Computed values

CsRbLi2TiSe4 in P2, monoclinic; HSE06; average Ti-site bond length (4 nearest neighbors) 2.378 Å
Ti2NbC2 in C2/c; r²SCAN; average Ti-site bond length (4 nearest neighbors) 2.153 Å